According to LDA, CoAl2 (P-3m1, No. 164) has a net spin moment of 0.1 μ_B/atom.
At the PBEsol level, Mg2GeSiN4 (Pc, No. 7) shows an average high-frequency dielectric constant of 4.667 and a n_∞ (orientational average) of 2.160.
At the PBE level, Ge4STe3 (Cm, No. 8) shows a formation energy from the elements of -0.1 eV per atom.
At the r²SCAN+SOC level, a (11-20)-oriented surface of Al4CuPt (R-3m, No. 166) (8.2 Å slab) shows a mean density of states in a window of roughly ±0.2 eV centred on E_F of 0.394 states/eV per atom.
At the EAM (force field) level, WTa (Pm-3m, No. 221) shows a volume per atom of 17 Å³ per atom.
At the PBE level, a (001)-oriented surface of clinoenstatite-type MgGeO3 (7.7 Å slab) shows a γ_surf of 1.2 J m⁻².
At the PBE+rVV10L level, a sheet of NbSSe (Pm) (2 layers) shows a WF of 5.9 eV.
At the r²SCAN+rVV10 level, a (100)-oriented surface of PbMg (Pmma, No. 51) (8.0 Å slab) shows a WF of 3.8 eV.
At the PBEsol level, the (010) surface of Bi2Sb2SeTe5 (Cm) (6.4 Å film) shows a calculated electronic band gap of 0.0 eV.
According to PET-OMAD-S (machine-learned potential), the point defect Si_Ga in corundum-type Ga2O3 (site fraction 1/16) has a substitution energy E_sub of -1.2 eV.
At the PBE level, Cr3B4 (Immm, No. 71) shows a mean density of states in a window of roughly ±0.2 eV centred on E_F of 0.669 states/eV per atom.
At the HSE06@PBE level, the neutral point defect Ba_i in Zr2PbBaO6 (Amm2, No. 38) (30-site supercell) shows a calculated widest gap in the density of states around E_F of 1.998 eV and a calculated electronic gap between occupied and empty levels of 1.238 eV.